DFT results

formula & space group & functional & result \\
\hline
CoNi2Ir3 & C2/m & DFT (r2SCAN) & electrons per atom (filled shells, Co 3d) 7.6; band centre from the Fermi level (filled shells, Co 3d) -2.86 eV; electrons per atom (filled shells, Ni 3d) 8.7; band centre from the Fermi level (filled shells, Ni 3d) -2.16 eV; electrons per atom (filled shells, Ir 5d) 7.9; band centre from the Fermi level (filled shells, Ir 5d) -3.69 eV \\
Ta6Nb5Sb & Immm & DFT (r2SCAN) & electrons per atom (filled shells, Sb 5p) 3.4; band centre from the Fermi level (filled shells, Sb 5p) -4.46 eV \\
ordered CaGa$_{1.5}$Al$_{2.5}$ & No. 115 & DFT (r2SCAN) & electrons per atom (filled shells, Ga 4s) 1.1; band centre from the Fermi level (filled shells, Ga 4s) -7.14 eV; electrons per atom (filled shells, Ga 4p) 2.5; band centre from the Fermi level (filled shells, Ga 4p) -3.59 eV; electrons per atom (filled shells, Al 3p) 2.3; band centre from the Fermi level (filled shells, Al 3p) -3.62 eV \\
Ti$_8$Zn$_2$C$_3$N$_3$ & No. 164 & DFT (r2SCAN) & electrons per atom (filled shells, N 2p) 4.2; band centre from the Fermi level (filled shells, N 2p) -5.46 eV \\
CaRhPdGa2 & I-4m2 & DFT (r2SCAN) & electrons per atom (filled shells, Ga 4p) 2.4; band centre from the Fermi level (filled shells, Ga 4p) -2.89 eV \\
Ca2YSe3 & P-3m1 & r2SCAN+rVV10 & electrons per atom (filled shells, Y 4d) 2.1; electrons per atom (filled shells, Se 4p) 5.1; band centre from the Fermi level (filled shells, Se 4p) -4.59 eV \\
Ba3ScPu2O9 & P3m1 & r2SCAN+U & electrons per atom (filled shells, Ba 5p) 5.9; band centre from the valence band top (filled shells, Ba 5p) -12.12 eV; electrons per atom (filled shells, Sc 3d) 1.2; band centre from the valence band top (filled shells, Sc 3d) -3.13 eV; electrons per atom (filled shells, Pu 6d) 1.5; band centre from the valence band top (filled shells, Pu 6d) -3.68 eV \\
Ba$_3$BiO$_6$ & No. 14 & DFT (r2SCAN) & electrons per atom (filled shells, Ba 5p) 5.9; band centre from the Fermi level (filled shells, Ba 5p) -10.43 eV; electrons per atom (filled shells, Bi 6s) 1.0; band centre from the Fermi level (filled shells, Bi 6s) -7.75 eV; electrons per atom (filled shells, Bi 6p) 1.1; band centre from the Fermi level (filled shells, Bi 6p) -3.16 eV \\
ScPd6Al5 & Cmmm & DFT (r2SCAN) & electrons per atom (filled shells, Sc 3d) 1.7; band centre from the Fermi level (filled shells, Sc 3d) -3.13 eV; electrons per atom (filled shells, Pd 4d) 9.3; band centre from the Fermi level (filled shells, Pd 4d) -4.03 eV; electrons per atom (filled shells, Al 3p) 2.2; band centre from the Fermi level (filled shells, Al 3p) -4.02 eV \\
ilmenite NaSbO$_3$ & No. 148 & DFT (r2SCAN) & electrons per atom (filled shells, Sb 5s) 0.7; band centre from the valence band top (filled shells, Sb 5s) -7.13 eV; electrons per atom (filled shells, Sb 5p) 1.1; band centre from the valence band top (filled shells, Sb 5p) -3.70 eV; electrons per atom (filled shells, O 2p) 5.1; band centre from the valence band top (filled shells, O 2p) -1.57 eV \\
BaSr$_2$Zn & No. 99 & DFT (r2SCAN) & electrons per atom (filled shells, Ba 5p) 6.0; band centre from the Fermi level (filled shells, Ba 5p) -14.34 eV; electrons per atom (filled shells, Zn 3d) 10; band centre from the Fermi level (filled shells, Zn 3d) -7.13 eV \\
InSbO$_4$ & No. 14 & DFT (r2SCAN) & electrons per atom (filled shells, Sb 5p) 1.1; band centre from the valence band top (filled shells, Sb 5p) -4.43 eV; electrons per atom (filled shells, O 2p) 5.0; band centre from the valence band top (filled shells, O 2p) -2.14 eV \\
C$_{13}$H$_{15}$N$_2$O$_5$PS & No. 2 & r2SCAN+rVV10 & electrons per atom (filled shells, O 2p) 4.4; band centre from the valence band top (filled shells, O 2p) -3.93 eV; electrons per atom (filled shells, N 2p) 3.5; band centre from the valence band top (filled shells, N 2p) -4.84 eV; electrons per atom (filled shells, S 3p) 4.6; band centre from the valence band top (filled shells, S 3p) -1.05 eV \\
KYGa$_2$I$_6$ & No. 146 & r2SCAN+rVV10 & electrons per atom (filled shells, K 3p) 6.0; band centre from the valence band top (filled shells, K 3p) -14.05 eV; electrons per atom (filled shells, Y 4d) 1.8; electrons per atom (filled shells, Ga 4s) 1.9; band centre from the valence band top (filled shells, Ga 4s) -3.83 eV; electrons per atom (filled shells, Ga 4p) 1.1 \\
MgPtAuIn & No. 99 & DFT (r2SCAN) & electrons per atom (filled shells, In 5p) 2.4; band centre from the Fermi level (filled shells, In 5p) -4.25 eV \\
Cr$_2$(NH$_3$)$_6$(NH$_2$)$_3$I$_3$ & No. 194 & r2SCAN+rVV10 & electrons per atom (filled shells, I 5p) 5.7; band centre from the valence band top (filled shells, I 5p) -0.94 eV \\
Rb$_4$AuH$_3$ & No. 47 & r2SCAN+rVV10 & electrons per atom (filled shells, Rb 4p) 6.0; band centre from the valence band top (filled shells, Rb 4p) -10.66 eV; electrons per atom (filled shells, Au 5d) 10; band centre from the valence band top (filled shells, Au 5d) -2.25 eV; electrons per atom (filled shells, H 1s) 1.6; band centre from the valence band top (filled shells, H 1s) -0.48 eV \\
LaNi$_3$PtB & No. 191 & DFT (r2SCAN) & electrons per atom (filled shells, La 5d) 2.3; band centre from the Fermi level (filled shells, La 5d) -3.35 eV; electrons per atom (filled shells, La 4f) 0.3; band centre from the Fermi level (filled shells, La 4f) -2.36 eV; electrons per atom (filled shells, Ni 3d) 8.8; band centre from the Fermi level (filled shells, Ni 3d) -2.23 eV \\
Tl3CeY2S6 & C2/m & r2SCAN+rVV10 & electrons per atom (filled shells, Y 4d) 1.7; electrons per atom (filled shells, S 3p) 4.7; band centre from the valence band top (filled shells, S 3p) -3.33 eV \\
BaRhAs$_2$ & No. 63 & DFT (r2SCAN) & electrons per atom (filled shells, As 4p) 3.8; band centre from the Fermi level (filled shells, As 4p) -3.11 eV \\
Nb2PtAu2 & Immm & DFT (r2SCAN) & electrons per atom (filled shells, Nb 4d) 4.3; band centre from the Fermi level (filled shells, Nb 4d) -2.46 eV; electrons per atom (filled shells, Pt 5d) 8.8; band centre from the Fermi level (filled shells, Pt 5d) -4.13 eV; electrons per atom (filled shells, Au 5d) 9.6; band centre from the Fermi level (filled shells, Au 5d) -5.19 eV \\
BaAgRhF6 & P312 & DFT (r2SCAN) & electrons per atom (filled shells, Ag 4d) 10; band centre from the valence band top (filled shells, Ag 4d) -0.95 eV; electrons per atom (filled shells, Ba 5p) 5.9; band centre from the valence band top (filled shells, Ba 5p) -11.34 eV; electrons per atom (filled shells, Rh 4d) 7.0; band centre from the valence band top (filled shells, Rh 4d) -1.83 eV \\
RbGeSbSe$_3$ & No. 11 & r2SCAN+rVV10 & electrons per atom (filled shells, Rb 4p) 6.0; band centre from the valence band top (filled shells, Rb 4p) -11.48 eV; electrons per atom (filled shells, Ge 4s) 1.7; band centre from the valence band top (filled shells, Ge 4s) -7.42 eV; electrons per atom (filled shells, Ge 4p) 2.2; electrons per atom (filled shells, Sb 5s) 2.0 \\
C$_{13}$H$_{15}$BrO$_3$ & No. 4 & r2SCAN+rVV10 & electrons per atom (filled shells, C 2p) 2.7; band centre from the valence band top (filled shells, C 2p) -5.30 eV; electrons per atom (filled shells, H 1s) 0.6; band centre from the valence band top (filled shells, H 1s) -5.52 eV; electrons per atom (filled shells, O 2p) 4.4; band centre from the valence band top (filled shells, O 2p) -5.15 eV \\